Calculated properties

HSE06 gives Sn on Hf's site next to interstitial O in monoclinic HfO2 (P21/c) (charge +1, spin 1/2, about C1 symmetry, nucleus: O with 3 Hf at 2.07 to 2.13 Å and 1 O at 2.18 Å, 2.18 Å from the atom with the most spin) a net p-electron spin within the atom's projector augmented-wave sphere of 0.183 electrons. HSE06 gives Sc on Zr's site next to Sc on Zr's site in monoclinic ZrO2 (P21/c) (charge -1, spin 1/2, about C1 symmetry, nucleus: O with 2 Zr at 2.02 to 2.13 Å and 1 Sc at 2.06 Å, 2.79 Å from the atom with the most spin) (remark: this charge is never the stable one) a net p-electron spin within the atom's projector augmented-wave sphere of 0.021 electrons. HSE06 gives a calcium-for-yttrium substitution (Ca(Y)) in cubic yttrium oxide (Ia-3) (charge 0, spin 1/2, on the Y site with 6 O at a mean 2.28 Å, about C1 symmetry, nucleus: O with 4 Y at 2.22 to 2.37 Å, 2.99 Å from the atom with the most spin) (remark: a lower, rearranged state exists) a net p-electron spin within the atom's projector augmented-wave sphere of 0.034 electrons. HSE06 gives an iron–magnesium defect pair (Fe(Ga)–Mg(Ga)) in monoclinic gallium oxide (charge -1, spin 5/2, on the Ga site with 6 O at a mean 2.00 Å and the Ga site with 6 O at a mean 2.00 Å, about C1 symmetry, nucleus: O with 3 Ga at 1.85 to 2.09 Å and 1 Fe at 2.07 Å, 2.07 Å from the atom with the most spin) a net p-electron spin within the atom's projector augmented-wave sphere of 0.064 electrons. HSE06 predicts that a molybdenum-for-aluminum substitution (Mo(Al)) in wurtzite aluminum nitride (P6₃mc) (charge +1, spin 1, about C3v symmetry, nucleus: N with 3 Al at 1.91 Å and 1 Mo at 2.06 Å, 2.06 Å from the atom with the most spin) has a net p-electron spin within the atom's projector augmented-wave sphere of 0.025 electrons. HSE06 gives a technetium-for-titanium substitution (Tc(Ti)) in tetragonal strontium titanate (I4/mcm) (charge 0, spin 3/2, about C1 symmetry, nucleus: O with 1 Tc at 1.97 Å, 1 Ti at 1.99 Å and 3 Sr at 2.65 to 2.77 Å, 1.97 Å from the atom with the most spin) (remark: some of the distortion may be the host's own) a net p-electron spin within the atom's projector augmented-wave sphere of 0.063 electrons. HSE06 gives Zn on Al's site next to Zn on Al's site in alpha-Al2O3 (R-3c) (charge 0, spin 1, about Ci symmetry, nucleus: O with 3 Al at 1.83 to 1.94 Å and 1 Zn at 1.93 Å, 2.82 Å from the atom with the most spin, mean of 2 alike) (remark: HSE06, which gave the structure, may spread the hole too far) a net p-electron spin within the atom's projector augmented-wave sphere of 0.066 electrons. HSE06 gives F on O's site next to N on O's site in HfZrO4 (Pc) (polar orthorhombic phase, Hf and Zr in alternate (001) planes, charge +1, spin 1/2, on the O site with 1 Hf and 2 Zr at a mean 2.11 Å and the O site with 2 Hf and 1 Zr at a mean 2.11 Å, about C1 symmetry, nucleus: O with 2 Zr at 2.03 to 2.14 Å and 1 Hf at 2.14 Å, 2.82 Å from the atom with the most spin) (remark: this charge is never the stable one) a net p-electron spin within the atom's projector augmented-wave sphere of 0.019 electrons. HSE06 predicts that a boron–hafnium defect pair (B(Si)–Hf(Si)) in alpha-quartz silica (charge 0, spin 1/2, about C1 symmetry, nucleus: O with 1 B at 1.48 Å and 1 Hf at 2.03 Å, with the most spin) has a net p-electron spin within the atom's projector augmented-wave sphere of 0.471 electrons.